Calculated properties

| crystal | space group | system | functional | result | measured |
|---|---|---|---|---|---|
| BaZr9C6O6 | C2/m | - | r²SCAN | D_calc 5.66 g/cm3; energy relative to competing phases 69 meV per atom; crystal binding energy relative to isolated atoms 7.37 eV atom⁻¹; electronic density of states at the Fermi level N(E_F) 0.12 per eV per atom | - |
| PbSnTe₂ | R3̄m | - | r2SCAN+rVV10 | D_calc 7.32 g/cm3; energy relative to competing phases 5 meV per atom; crystal binding energy relative to isolated atoms 3.28 eV atom⁻¹ | - |
| Mg₂PaN₃ | C2/m | - | r²SCAN | D_calc 7.05 g/cm3; energy relative to competing phases 50 meV per atom; crystal binding energy relative to isolated atoms 5.40 eV atom⁻¹ | - |
| GdRhO₃ | Pnma | - | r²SCAN | D_calc 8.76 g/cm3; energy relative to competing phases -57 meV per atom; crystal binding energy relative to isolated atoms 5.98 eV atom⁻¹ | - |
| cubic SrTiO3 | Pm-3m | - | r²SCAN | D_calc 5.11 g/cm3; energy relative to competing phases -46 meV per atom; crystal binding energy relative to isolated atoms 6.44 eV atom⁻¹ | density = 5110 kg/m³ (298 K) |
| Ti₄Ir₂O | Fd3̄m | non-spin-polarized | r²SCAN | D_calc 10.04 g/cm3; crystal binding energy relative to isolated atoms 6.55 eV atom⁻¹; electronic density of states at the Fermi level N(E_F) 1.07 per eV per atom | - |
| Ca2Mg12Mn4Rh9Pd8 | P-3m1 | - | r²SCAN | D_calc 6.92 g/cm3; energy relative to competing phases 28 meV per atom; crystal binding energy relative to isolated atoms 3.98 eV atom⁻¹; electronic density of states at the Fermi level N(E_F) 0.35 per eV per atom | - |
| Sc₃Hf₅N₈ | R3̄m | - | r²SCAN | D_calc 10.31 g/cm3; energy relative to competing phases 1 meV per atom; crystal binding energy relative to isolated atoms 7.24 eV atom⁻¹; electronic density of states at the Fermi level N(E_F) 0.23 per eV per atom | - |
| MgSiAs₂ | Pna2₁ | - | LAK | D_calc 3.48 g/cm3; energy relative to competing phases -36 meV per atom | - |
| Y13HfGe7Se7 | P-1 | - | HSE06 | D_calc 5.84 g/cm3; energy relative to competing phases 21 meV per atom | - |
| Ba₃Sc₁₀Ru₈ | P4/mmm | - | r²SCAN | D_calc 5.15 g/cm3; energy relative to competing phases 46 meV per atom; crystal binding energy relative to isolated atoms 5.05 eV atom⁻¹; electronic density of states at the Fermi level N(E_F) 0.71 per eV per atom | - |
| Li₃₁ZnO(CN₂)₁₅(OH) | Cm | - | r2SCAN+rVV10 | D_calc 1.65 g/cm3; energy relative to competing phases 20 meV per atom; crystal binding energy relative to isolated atoms 4.81 eV atom⁻¹ | - |
| BiCuSe₂ | Pnma | - | r²SCAN | D_calc 7.11 g/cm3; crystal binding energy relative to isolated atoms 3.12 eV atom⁻¹ | - |
| Sr₄SnTe₂ | I4̄2d | non-spin-polarized | r²SCAN | D_calc 4.71 g/cm3; crystal binding energy relative to isolated atoms 3.57 eV atom⁻¹ | - |
| SrRh₄Si₃ | P4/mmm | - | r²SCAN | D_calc 7.27 g/cm3; energy relative to competing phases 28 meV per atom; crystal binding energy relative to isolated atoms 5.59 eV atom⁻¹; electronic density of states at the Fermi level N(E_F) 0.34 per eV per atom | - |
| ScHf₇W₄C₁₂ | Pm | - | r²SCAN | D_calc 12.99 g/cm3; energy relative to competing phases 18 meV per atom; crystal binding energy relative to isolated atoms 7.93 eV atom⁻¹; electronic density of states at the Fermi level N(E_F) 0.17 per eV per atom | - |